Calculated properties

trigonal Co1 Cu3 Sn4 (No. 164) by r²SCAN+rVV10 => formation energy 0.01 eV atom⁻¹